Computed values

formula & space group & case & method & remark & mean electron effective mass [electron masses] & measured \\
\hline
K$_2$WO$_4$ & C2/m, No. 12 & under 3 GPa pressure & DFT (PBEsol) & - & 0.57 & - \\
LaSi$_2$NbO$_8$ & I$\bar{4}$m2, No. 119 & - & DFT (PBEsol) & doubtful & 5.66 & - \\
CdMg$_3$O$_4$ & P3m1, No. 156 & - & PBEsol+D3 & - & 0.30 & - \\
CaCdZn$_2$O$_4$ & Amm2, No. 38 & biaxially strained by +3% in the (010) plane, cell otherwise fixed & DFT (r2SCAN) & - & 0.23 & - \\
Ga$_4$N$_3$Cl$_3$ & - & 2D slab & GLLB-SC & - & 0.37 & - \\
YSc$_3$InN$_5$ & Cmcm, No. 63 & - & revPBE & - & 0.30 & - \\
SrCaTi2O6 & Fm-3m & - & SCAN & - & 0.59 & - \\
Ge$_2$SbBiTe$_5$ & P3m1, No. 156 & - & DFT (LDA) & - & 0.10 & - \\
InAl$_2$As$_3$ & Cm, No. 8 & using the InAl$_2$P$_3$ cell parameters & DFT (PBE) & doubtful & 0.31 & - \\
KLaTiO4 & P4/nmm & +0.8% biaxial strain in the (001) plane & DFT (PBEsol) & - & 0.80 & - \\
Mg$_3$CdZn$_2$O$_6$ & Cm, No. 8 & +1.5% uniaxial strain parallel to [010] & DFT (PBEsol) & doubtful: the differences between the cells may be largely numerical noise or rounding & 0.25 & - \\
In$_2$Te$_3$ & - & 2D slab & PBEsol+D3 & - & 0.16 & - \\
Bi$_2$FeAlO$_6$ & R3, No. 146 & - & vdW-DF-cx & not the ground state; doubtful & 4.53 & - \\
YSc2InN4 & P2/m & -0.5% uniaxial strain along [001] & DFT (PBEsol) & - & 0.28 & - \\
monoclinic WO$_3$ & P2$_1$/c, No. 14 & -2.4% uniaxial strain parallel to [100] & DFT (PBE) & - & 0.61 & unstrained WO3 (P21/c): electron mass = 0.9 m_e (298 K, approximate value) \\
TiSn$_3$S$_3$Se$_5$ & P3m1, No. 156 & - & vdW-DF-cx & doubtful: the gap is so narrow that the bands may be inverted & 0.76 & - \\
HfGeO4 & P-4m2 & at 3 GPa & DFT (LDA) & - & 0.27 & - \\
Ga$_4$Al$_4$P$_7$As & P3m1, No. 156 & - & GLLB-SC & - & 0.34 & - \\
Al$_2$PAs & Cm, No. 8 & - & DFT (PBE) & doubtful & 0.33 & - \\
Mg$_2$CdZn$_2$O$_5$ & R3m, No. 160 & +2% [11$\bar{2}$0] uniaxial strain, lateral dimensions fixed & DFT (LDA) & - & 0.20 & - \\
HfZrGe$_2$O$_8$ & I$\bar{4}$m2, No. 119 & - & DFT (PBE) & - & 0.51 & - \\
alpha-LiH$_2$N & I$\bar{4}$, No. 82 & under 2 GPa pressure & GLLB-SC & - & 0.59 & - \\
Zr$_3$Si$_3$N$_8$ & Pm, No. 6 & - & DFT (PBE) & - & 0.86 & - \\
WMoS$_4$ & - & 2D slab, in-plane ε$_{xx}$ = ε$_{yy}$ = -1% & GLLB-SC & - & 0.40 & - \\